Calculated properties

PBEsol on HSE06 geometries gives the (V_Ge–B_Ge) defect complex in diamond-cubic germanium in Fd-3m, cubic (at the measured lattice, charge 0, spin 1/2, about Cs symmetry, nucleus: Ge with 3 Ge at 2.47 to 2.54 Å, 3.61 Å from the atom with the most spin, mean of 2 alike) (remark: sensitive to the k-mesh; rough, as it's sensitive to the k-mesh; the isotropic part lacks core polarization) a ⁷³Ge isotropic HF parameter a of -22.9 MHz and a ⁷³Ge anisotropic hf coupling A_aniso (A∥ = A_iso + 2A_aniso) of -0.82 MHz. r²SCAN on HSE06 geometries predicts that the (H_i–C_Si) defect complex in zinc blende SiGe (an ordered alloy, charge 0, spin 1/2, about C3v symmetry, nucleus: Ge with 1 H at 2.16 Å and 3 Si at 2.35 Å, with the most spin) (remark: the isotropic part lacks core polarization) has a ⁷³Ge isotropic HF parameter a of -40.7 MHz and a ⁷³Ge anisotropic hf coupling A_aniso (A∥ = A_iso + 2A_aniso) of -26.7 MHz. DD-PBE0 on HSE06 geometries gives the N_O defect in alpha-quartz germanium dioxide (charge +1, spin 1, about C1 symmetry, nucleus: Ge with 3 O at 1.71 to 1.73 Å and 1 N at 1.93 Å, 1.93 Å from the atom with the most spin) (remark: a lower, rearranged state exists; the isotropic part lacks core polarization) a ⁷³Ge isotropic HF parameter a of 9.52 MHz and a ⁷³Ge anisotropic hf coupling A_aniso (A∥ = A_iso + 2A_aniso) of 0.34 MHz.